Computed values

formula  case  method  remark  result
CoSi$_2$(111) surface reaction SiH$_3$Cl* → SiH$_3$* + Cl* (Si-terminated slab, 16.1 at./nm² of preadsorbed Si)  in-plane cell area 1.12 nm²  rev-vdW-DF2  not checked against measurements  reaction energy with each species adsorbed separately -0.95 eV
transfer of C$_6$H$_6$ from adsorbed Mo(C$_6$H$_6$) to the Mo(321) surface, leaving a Mo adatom  -  optB88-vdW//rev-vdW-DF2  this method puts whole depositions too far uphill  reaction energy with each species adsorbed separately 0.10 eV
O$_2$ dissociation (O$_2$* → 2 O*) on Ru(0001) with 1.3 preadsorbed Cp ligands per nm²  in-plane cell area 1.59 nm²  r2SCAN+rVV10//rev-vdW-DF2  not checked against measurements; an adsorbed state may be short-lived; it may split as it lands  reaction energy with each species adsorbed separately -3.99 eV
a-HfO$_2$ (6.7 OH/nm²)  reaction Hf(NMe2)4 → HfC8H24N4(H)* (in which the surface's O-H bond parts, with what it took from the surface in brackets; Hf(NMe2)4 = tetrakis(dimethylamido)hafnium) at a full inhibitor layer of acetylacetone (enol) (bound by Hacac + OH* → C5H7O2* + H2O; 3.3 per nm²), less one molecule per cell,, A = 1.19 nm² per cell  ωB97M-V//r2SCAN+rVV10  not checked against measurements; one patch of a glass that a learned potential made  reaction energy from the separated reactants to the adsorbed products -0.87 eV
reaction Rh(EtCp)(chd)* + O* → Rh(EtCp)* + cyclo[CH(O)CH2CH2CHCHCH]* on Rh(111)  chd: 1,3-cyclohexadiene  rev-vdW-DF2  this method puts whole depositions too far uphill  reaction energy with each species adsorbed separately -1.63 eV
clean TiN(100)  reaction [CH3O]* + Hf(NMe2)4 → NMe2* + [CH3O]Hf(NMe2)3 (Hf(NMe2)4 = tetrakis(dimethylamido)hafnium) at a full inhibitor layer of trimethoxy(propyl)silane (bound by Si(nPr)(OMe)3 → SiC5H13O2* + CH3O*; 1.7 per nm²), less one molecule per cell,, A = 1.78 nm² per cell  r2SCAN+rVV10  not checked against measurements; in the adsorbed product the ligand only bridges to the surface  reaction energy from the separated reactants to the adsorbed products -1.32 eV
Si(100)-(2×1), with one F on each dimer atom  etch step H(g) → H (on its neighbour Si), with the surface's Si-Si parted (the first reaction of H• near the Si-Si back bond of (*Si)2(*SiF)SiF), 1.18 nm² cell  HSE06-D3(BJ)//r2SCAN+rVV10 with a ωB97M-V cluster correction  not checked against measurements  reaction energy with the separated reactants as the zero of energy -0.93 eV
Cu2O(100) with 5.6 bridging OH per nm² (a model of copper's native oxide)  reaction Hf(NMe2)4 → Hf(NMe2)3* + NMe2* (Hf(NMe2)4 = tetrakis(dimethylamido)hafnium) at a full inhibitor layer of acetic acid (bound by AcOH + OH* → C2H3O2* + H2O; 5.6 per nm²), 1.43 nm² cell  optB88-vdW//r2SCAN+rVV10  not checked against measurements; a surface atom is drawn up, over an unknown barrier; in the adsorbed product the ligand only bridges to the surface  reaction energy from the separated reactants to the adsorbed products 1.35 eV
the reaction Ta(CH3)3Cl2* → Ta(CH3)3Cl* + Cl* on N-terminated ε-TaN(10-11)  -  rev-vdW-DF2  this method puts whole depositions too far uphill  reaction energy with each species adsorbed separately -1.34 eV
amorphous Si$_3$N$_4$, surface groups: 4.3 NH$_2$/nm² + 4.3 NH/nm²  reaction CHO2* + H* → H2 + CO2* at a full inhibitor layer of HCOOH (bound by HCOOH + NH2* → CHO2* + NH3; 4.3 per nm²), A = 1.16 nm² per cell  r2SCAN+rVV10  this method missed its lab check on layers' densities and losses; its edge-sharing tetrahedra may be unusually reactive; one patch of a glass that a learned potential made; the gaseous product is hardly bound there; the slab has a lower form  reaction energy with products adsorbed 3.15 eV
a-SiO$_2$ (4.1 OH/nm²)  reaction [C4H11O2Si]* + Ru(tmm)(CO)3 → [C4H11O2Si]Ru(tmm)(CO)2* + CO (Ru(tmm)(CO)3 = tricarbonyl(trimethylenemethane)ruthenium) at a full inhibitor layer of butyltrihydroxysilane (bound by Si(nBu)(OH)3 + H* → SiC4H11O2* + H2O; 2.8 per nm²), A = 1.45 nm² per cell  r2SCAN+rVV10  not checked against measurements; one patch of a glass that a learned potential made; the slab has a lower form  reaction energy from the separated reactants to the adsorbed products 0.67 eV
clean W(110)  reaction Si2Cl6 → Si2Cl5* + Cl*, A = 1.13 nm² per cell  rev-vdW-DF2//r2SCAN+rVV10  not checked against measurements  reaction energy from the separated reactants to the adsorbed products -3.61 eV